Task: estimate the r2SCAN result for copper (Cu) (No. 225) (in tension along [221], other stresses relaxed).
Answer: length of the most stretched Cu–Cu bond at 10% tensile strain 2.837 angstrom